With an independent-particle absorption spectrum (r2SCAN, shifted to HSE06's gap), we obtain for Li8Sr3Ca3CuP3N12 (P21) (gap: HSE06, wavelength: 589, thickness: 500) a calculated absorption onset relative to the band gap of 0.42 eV, an optical constant n at 589 nm of 2.20 and a birefringence at 589 nm of 0.099.
Calculations on Mg2Ni2Ta2O9 (P-3c1) (gap: HSE06, wavelength: 589, thickness: 500) with an independent-particle absorption spectrum (r2SCAN+U, shifted to HSE06's gap) yield a calculated absorption onset relative to the band gap of 0.01 eV, an optical constant n at 589 nm of 2.05 and a birefringence at 589 nm of 0.054.
Calculations on Cs4GeSiAs4 (I222) (gap: HSE06, wavelength: 589, thickness: 500) with an independent-particle absorption spectrum (r2SCAN, shifted to HSE06's gap) yield a calculated absorption onset relative to the band gap of 0.55 eV, an optical constant n at 589 nm of 2.98 and a birefringence at 589 nm of 0.718.
With an independent-particle absorption spectrum (r2SCAN+rVV10, shifted to HSE06's gap), we obtain for CaFe4(AsO4)2(SO4)4 (P-1) (gap: HSE06, wavelength: 589, thickness: 500) a calculated absorption onset relative to the band gap of 0.04 eV, an optical constant n at 589 nm of 1.83 and a birefringence at 589 nm of 0.064.
Calculations on AlP (Pbca) (gap: HSE06, wavelength: 589, thickness: 500) with an independent-particle absorption spectrum (r2SCAN, shifted to HSE06's gap) yield a calculated absorption onset relative to the band gap of 0.71 eV, an optical constant n at 589 nm of 2.87 and a birefringence at 589 nm of 0.049. When AlP (zincblende, F-43m) is measured, the refractive index is 3 (at 500 nm).
With an independent-particle absorption spectrum (r2SCAN+rVV10, shifted to HSE06's gap), we obtain for Rb2VSe3 (C2/m) (gap: HSE06, wavelength: 589, thickness: 500) a calculated absorption onset relative to the band gap of 0.16 eV, an optical constant n at 589 nm of 2.29 and a birefringence at 589 nm of 0.392.
Calculations on Li11CuZr4Nb4Te8O48 (P1) (gap: HSE06, wavelength: 589, thickness: 500) with an independent-particle absorption spectrum (r2SCAN, shifted to HSE06's gap) yield a calculated absorption onset relative to the band gap of 0.34 eV, an optical constant n at 589 nm of 2.14 and a birefringence at 589 nm of 0.074.
With an independent-particle absorption spectrum (r2SCAN+rVV10, shifted to G0W0's gap), we obtain for CdAs2O6 (P-31m) (gap: G0W0, wavelength: 589, thickness: 500) a calculated absorption onset relative to the band gap of 0.50 eV, an optical constant n at 589 nm of 1.88 and a birefringence at 589 nm of 0.049.